DFT results

[vdW-DF3-opt1] La2ZnSi(010) (space group No. 11), 4.1 Å thick film: mean density of states in a window of roughly ±0.2 eV centred on EF = 1.016 states/eV per atom
[r²SCAN] ZrAuGa(110) (space group No. 62), 6.9 Å thick film: mean density of states in a window of roughly ±0.2 eV centred on EF = 0.567 states/eV per atom
[HSE] YNiCuSi2(100) (space group No. 119), 9.8 Å thick film: mean density of states in a window of roughly ±0.2 eV centred on EF = 0.439 states/eV per atom
[HSE] ScAlGe (space group Cmcm), (010) surface, 4.9 Å film: mean density of states in a window of roughly ±0.2 eV centred on EF = 0.212 states/eV per atom
[HISS] RhCu2Al3(11-20) (space group No. 164), 6.3 Å thick film: mean density of states in a window of roughly ±0.2 eV centred on EF = 0.300 states/eV per atom
[vdW-DF3-opt2] ScAu8Ag2, (100) slab, ~14 Å thick, indexed on the ordered crystal's axes (remark: doubtful): mean density of states in a window of roughly ±0.2 eV centred on EF = 0.299 states/eV per atom
[r²SCAN] Ir2Rh3(010) (space group No. 11), 7.6 Å thick film: mean density of states in a window of roughly ±0.2 eV centred on EF = 1.664 states/eV per atom
[GGA-PBEsol] Nb2Mn3Al (space group P63/mmc), (10-10) surface, 8.3 Å film: mean density of states in a window of roughly ±0.2 eV centred on EF = 1.291 states/eV per atom, spin polarisation of the electronic states near the Fermi level = 7.30 %, largest on-site spin moment = 3.077 μB
[HSEsol+SOC] Hf5In2, (100) film, about 13 Å thick ({211} on the underlying cubic axes), with Zr for the outermost Hf: mean density of states in a window of roughly ±0.2 eV centred on EF = 0.790 states/eV per atom
[HSE] Mg3ZnAl3Ge2(10-10) (space group No. 189), 5.8 Å thick film: mean density of states in a window of roughly ±0.2 eV centred on EF = 0.467 states/eV per atom
[GGA-PBEsol] LuAuIn(10-10) (space group No. 189), 13.3 Å thick film (remark: doubtful): mean density of states in a window of roughly ±0.2 eV centred on EF = 0.471 states/eV per atom
[LDA] Zr2Ni7(001) (space group No. 12), 6.0 Å thick film: mean density of states in a window of roughly ±0.2 eV centred on EF = 1.493 states/eV per atom
[LDA] Y3ScAg2(101) (space group No. 123), 10.2 Å thick film: mean density of states in a window of roughly ±0.2 eV centred on EF = 1.231 states/eV per atom
[HISS] V5Ru2(100) (space group No. 12), 13.9 Å thick film: mean density of states in a window of roughly ±0.2 eV centred on EF = 0.506 states/eV per atom
[HSE] MgGaAs(001) (space group No. 5), 15.0 Å thick film: mean density of states in a window of roughly ±0.2 eV centred on EF = 0.041 states/eV per atom
[GGA-PBEsol] YRh4Ga2Al(10-10) (space group No. 166), 5.0 Å thick film: mean density of states in a window of roughly ±0.2 eV centred on EF = 0.583 states/eV per atom
[r2SCAN+SOC] RhCuSe4(100) (space group No. 10), 9.6 Å thick film: mean density of states in a window of roughly ±0.2 eV centred on EF = 0.603 states/eV per atom
[r²SCAN] Co3Ni8(100) (space group No. 12), 3.8 Å thick film: mean density of states in a window of roughly ±0.2 eV centred on EF = 1.106 states/eV per atom, spin polarisation of the electronic states near the Fermi level = -77.31 %, largest on-site spin moment = 2.125 μB
[AM05] V7Mo2 (space group C2/m), (100) surface, 9.0 Å film: mean density of states in a window of roughly ±0.2 eV centred on EF = 1.177 states/eV per atom
[HSE] La3In2Ge (space group No. 164): mean density of states in a window of roughly ±0.2 eV centred on EF = 0.363 states/eV per atom
[optB88-vdW] PdAg2 (space group Pnma), (001) surface, 4.5 Å film (remark: doubtful): mean density of states in a window of roughly ±0.2 eV centred on EF = 0.409 states/eV per atom
[HSE] Hf3ZrC4(110) (space group No. 123), 6.9 Å thick film: mean density of states in a window of roughly ±0.2 eV centred on EF = 0.108 states/eV per atom
[HSE] ScZrZn3(001) (space group No. 63), 8.5 Å thick film: mean density of states in a window of roughly ±0.2 eV centred on EF = 1.010 states/eV per atom
[r2SCAN+SOC] TiTe4(110) (space group No. 124), 18.2 Å thick film: mean density of states in a window of roughly ±0.2 eV centred on EF = 0.290 states/eV per atom
[HSE] theta-CuGa2 (space group P4/mmm), (001) surface, 17.3 Å film: mean density of states in a window of roughly ±0.2 eV centred on EF = 0.314 states/eV per atom
[HSE] Nb5S2(110) (space group No. 139), 9.5 Å thick film: mean density of states in a window of roughly ±0.2 eV centred on EF = 0.449 states/eV per atom
[GGA-PBEsol] V5Mo4Rh(101) (space group No. 123), 11.9 Å thick film: mean density of states in a window of roughly ±0.2 eV centred on EF = 1.013 states/eV per atom
[r2SCAN+SOC] BaAgZn2(11-20) (space group No. 160), 6.7 Å thick film: mean density of states in a window of roughly ±0.2 eV centred on EF = 0.449 states/eV per atom
[r²SCAN] CrPd4(110) (space group No. 87), 8.6 Å thick film (remark: not the ground state): mean density of states in a window of roughly ±0.2 eV centred on EF = 1.021 states/eV per atom, spin polarisation of the electronic states near the Fermi level = 65.85 %, largest on-site spin moment = 3.444 μB
[GGA-PBEsol] Ag2Cr2TiSe6(10-10) (space group No. 162), 5.4 Å thick film: mean density of states in a window of roughly ±0.2 eV centred on EF = 0.414 states/eV per atom, spin polarisation of the electronic states near the Fermi level = 57.40 %, largest on-site spin moment = 1.320 μB
[GGA-PBEsol] Cr3Rh4(001) (space group No. 12), 11.6 Å thick film: mean density of states in a window of roughly ±0.2 eV centred on EF = 1.301 states/eV per atom
[r2SCAN+D3(BJ)] MgRh2Si (space group Fm-3m), (110) surface, 10.5 Å film (remark: doubtful): mean density of states in a window of roughly ±0.2 eV centred on EF = 0.338 states/eV per atom